First-principles data

compound & theory & remark & result & expt. \\
\hline
single-layer SnS in contact with Ta$_2$Se & r2SCAN+rVV10 with HSE06 band edges & this method failed a lab check: a barrier's change between two contacts, against spectra & electron barrier height 0.866 eV; hole barrier height 1.272 eV & - \\
Ag(111) on Mo-ended Mo2B(001) (CuAl2 structure) & r2SCAN+rVV10 & - & ideal work of separation (W$_{sep}$) 3.12 J m-2; work of adhesion (limited to the metal's work of cohesion) 2.48 J m-2; contact angle 0 degrees; equilibrium interfacial distance d$_0$ 2.41 Å & - \\
Cr3Si on amorphous HfO2 & r2SCAN with HSE06 band edges & a learned potential made the glass; doubtful & hole barrier height 3.894 eV & - \\
Cu (111)/B-type pentoxide-structured Nb$_2$O$_5$ (110) interface & r2SCAN+rVV10 with HSE06 band edges & - & electron barrier height 1.09 eV & - \\
Mo$_3$Co/a-HfO$_2$ & r²SCAN & a learned potential made the glass; this method failed a lab check: effective work function on HfO₂ & EWF 3.925 eV & - \\
Zr$_3$Au on top of BP (110) & r²SCAN & - & specific interface energy γ$_i$ 0.35 J m-2 & - \\
film of AlAs (111)A (F-43m) on GaAs (111)B (F-43m), lattice match 3 & r2SCAN+rVV10 with HSE06 band edges & not checked against measurements & valence band discontinuity ΔE$_v$ (positive if higher in the film) -0.65 eV; conduction band discontinuity ΔE$_c$ (positive if higher in the film) 0.03 eV & the interface of GaAs with AlAs: valence band offset 0.44 eV (GaAs's edge is the higher, 300 K), conduction band offset 0.29 eV (AlAs's edge is the higher, 300 K) \\
single-layer α-In$_2$Se$_3$ (octahedral In down) in contact with Mo (100) & r2SCAN+rVV10 with HSE06 band edges & the sheet didn't stay whole; this method failed a lab check: a barrier's change between two contacts, against spectra & electron barrier height 0.08 eV; hole barrier height 1.458 eV & - \\
Pnma SnSe(100) on R-3m LaCuO2(11-20) & r2SCAN+rVV10 & - & separation work 0.70 J m-2; shortest nearest-neighbour distance across the interface 2.17 Å; interfacial dipole shift 1.18 eV & - \\
interface of ZnSTe (Te fraction 0.3125) with HgMgS (Hg fraction 0.0625), (001) orientation, at the in-plane lattice constant of GaAs & HSE06+SOC & - & conduction band discontinuity ΔE$_c$ (positive if higher in the second layer) 0.042 eV; valence band discontinuity ΔE$_v$ (positive if higher in the first layer) 1.734 eV; calculated energy gap of the first layer 2.033 eV; calculated energy gap of the second layer 3.809 eV & - \\
RhAs on top of Cd$_2$SeTe (001) & r2SCAN with HSE06 band edges & this method failed its lab check & electron barrier height 0.05 eV; hole barrier height 1.05 eV & - \\
interface of LaGaO$_3$ with SrGeO$_3$, (001) orientation, at the in-plane lattice constant of SrGeO$_3$ & a dielectric-dependent hybrid+SOC & this method failed a lab check: barrier for electrons & conduction band discontinuity ΔE$_c$ (positive if higher in the second layer) -3.020 eV & - \\